DFT (r2SCAN) predicts that inverse Heusler Mn2RuSn [F-43m, No. 216] (-1.5% biaxial strain in the (111) plane) has a unit-cell edge length a of 6.268 angstrom, a ρ_calc of 8.896 g/cm3, an average nearest-neighbor distance ⟨d_NN⟩ of 2.696 angstrom, a shortest bond length from Sn to its first coordination sphere of 2.704 angstrom, a longest Sn bond length in the first coordination shell of 2.745 angstrom and a strain component in the direction normal to (111) of 0.948 %.

rVV10 predicts that Ti2Ir3Ga [P4/mmm, No. 123] has a DOS within ~0.2 eV of E_F of 1.122 states/eV per atom.

vdW-DF2 predicts that SnNI [P4/nmm, No. 129] has a DOS within ~0.2 eV of E_F of 0.878 states/eV per atom.

PBEsol0 predicts that BaSrCa2Sb2O [I4mm, No. 107] (-1.2% biaxial strain in the (001) plane) has a calculated VBM–CBM gap of 1.76 eV.

DFT (r2SCAN) predicts that AcHgO6I [P312] (+1% biaxial strain in the (10-10) plane) has a total energy per atom referenced to zero strain of 1.121 meV per atom and a mean biaxial stress (tension positive) of 1.145 GPa.

PET-OMAD-S (machine-learned potential) predicts that NaIrS2 [P-3m1] (remark: without LO-TO splitting) has an ω_max(Γ) of 342 cm^-1.

OFR2 predicts that Ba2HfZrN4 [I-4] (remark: doubtful) has a CBM effective mass of 0.39 m_e.

hybrid DFT (HSE06) gives IrB2 [Pmmn] a calculated VBM–CBM gap of 0.00 eV.

TM predicts that WMoRu3Ag3 [Amm2, No. 38] has a calculated VBM–CBM gap of 0.00 eV.

DFT (LDA) predicts that Cu6InSb [P-6m2, No. 187] has a DOS within ~0.2 eV of E_F of 0.310 states/eV per atom.

GFN1-xTB (tight binding) predicts that ordered PbSe0.25Te0.75 [P4/mmm, No. 123] (+1.5% biaxial strain in the (110) plane) has a V/N of 30.1 Å³/atom.

DFT-PBEsol gives BaMg2Au [R3m, No. 160] an elastic-constant Debye temperature T_D of 170.5 K.

MACE-MPA-0 (machine-learned potential) gives TiAlMoNi [Cmm2] a V/N of 14.0 Å³/atom.

DFT-PBEsol predicts that MgLaAgP2 [P3m1, No. 156] (on the lattice of MgLaAuP2) (remark: without LO-TO splitting) has an ω_max(Γ) of 320 cm^-1.

SCAN gives PtCoO2 [R-3m, No. 166] (remark: doubtful: the average over energy may be far from the value at the Fermi level itself, and can even change the other way) a DOS within ~0.2 eV of E_F of 0.128 states/eV per atom.

DFT-PBEsol predicts that MgScNi [I4mm, No. 107] has a resistivity ρ at 300 K of 17.0 uOhm cm.